First-principles data

aluminum vanadium oxide (Al2VO4) (Imma, No. 74); HSE06; formation energy: -2.9 eV/atom
KAg2BS3 (Imm2, No. 44); r2SCAN+rVV10; formation energy: -0.6 eV/atom
protactinium platinum copper phosphide (Pa3Pt2CuP3) (P-6m2, No. 187); r2SCAN; formation energy: -1.1 eV/atom
calcium zinc titanium nitride (Ca2Zn2TiN4) (C2/m, No. 12); r2SCAN; formation energy: -0.8 eV/atom
lithium permanganate (Cmcm, No. 63); r2SCAN+U; formation energy: -1.3 eV/atom
Cs3(NO2)2(N3) (Imm2, No. 44); HSE06; formation energy: -0.6 eV/atom
lutetium zinc zirconium oxide (Lu2ZnZrO6) (P2_1/c, No. 14); HSE06; formation energy: -3.1 eV/atom
lanthanum copper oxide (La3CuO6) (P2/m, No. 10), spin-restricted; r2SCAN; formation energy: -3.0 eV/atom
Li3SbTe3 (P31m, No. 157); r2SCAN+rVV10; formation energy: -0.5 eV/atom
ordered Cs0.25K0.75F (R-3m, No. 166); HSE06; formation energy: -2.8 eV/atom
CoV2O6 (P21/c); r2SCAN; formation energy: -2.2 eV/atom
intermetallic NbMnNi2 (Fm-3m, No. 225); r2SCAN; formation energy: -0.1 eV/atom
Ti2NbRh (P4/mmm); r2SCAN; formation energy: -0.5 eV/atom
NaCe(CO3)2 (Pmc2_1, No. 26); r2SCAN; formation energy: -2.3 eV/atom
ClF3 (C2/m); r2SCAN+rVV10; formation energy: -0.7 eV/atom
iron cobalt arsenide (Fe3Co4As) (Im-3m, No. 229); PBE; formation energy: 0.0 eV/atom
BiO2 (C2/c); r2SCAN+D4; formation energy: -1.2 eV/atom
intermetallic Fe3RhPd2 (Pmm2, No. 25); r2SCAN; formation energy: -0.1 eV/atom
full-Heusler ScCo2Si; r2SCAN; formation energy: -0.5 eV/atom
lithium beryllium bromide (Li2BeBr4) (I-42m, No. 121); PBE; formation energy: -1.3 eV/atom
cesium rubidium oxide (CsRbO) (C2/m, No. 12); r2SCAN+rVV10; formation energy: -1.1 eV/atom
potassium gallium iodide (KGaI2) (P4/mmm, No. 123); r2SCAN; formation energy: -1.0 eV/atom
yttrium rhodium silicide (Y2Rh3Si2) (Pbam, No. 55); r2SCAN; formation energy: -1.0 eV/atom
rubidium potassium iron fluoride (Rb2KFeF6) (P2_1/c, No. 14); r2SCAN+U; formation energy: -2.9 eV/atom